First-principles data

Crystal & System & Method & Remark & Result \\
\hline
bare GaN(10-10) & etch step CH3Cl(g) → CH3 (on 1 N) + Cl (on 1 Ga) (CH3Cl breaking its C-Cl bond), 0.99 nm² cell & RPBE//r2SCAN+rVV10 & not checked against measurements & initial-state adsorption energy E$_{ad}$ (negative for binding) -0.21 eV; reaction energy from separated reactants to product -1.59 eV \\
α-quartz SiO2(0001) with 9.7 geminal silanols per nm² & etch step (*O)2SiF2 + HF(g) → (*O)SiF3 + *OH (HF breaking the Si-O back bond, with a neighbouring group of the surface as the proton's relay), 1.44 nm² cell & rev-vdW-DF2//r2SCAN+rVV10 & not checked against measurements & binding energy of the reactant on the surface before reaction (negative if bound) -0.51 eV; reaction energy from the separated reactants to the product 0.11 eV; ΔE$_{rxn}$ (separated reactants → product, most favourable site found) -0.29 eV \\
Cl-terminated Si(001)-(2×1) under +1.5% in-plane strain & reaction H2(g) + Cl* → H* + HCl(g) (exchange with a surface group; the two bonds swap partners) at a surface Si atom, periodic surface cell, 2.44 nm² & HSE06-D3(BJ)//r2SCAN+rVV10 & not checked against measurements & pre-reaction adsorption energy, negative when bound -0.05 eV; energy change on going from the separated reactants to the separated products 0.76 eV; energy of reaction from isolated reactants to adsorbed products, before any product desorbs 0.60 eV; energy required to desorb the gaseous product 0.15 eV \\
otherwise H-terminated Ge(110) & reaction PH2C(CH3)3(g) → PH2* + C(CH3)3* (dissociative adsorption) at two bonded surface atoms (bare Ge and bare Ge), periodic surface cell, 1.36 nm² & HSE06-D3(BJ)//r2SCAN+rVV10 & not checked against measurements & pre-reaction adsorption energy, negative when bound -1.57 eV; reaction energy relative to the separated reactants -1.70 eV \\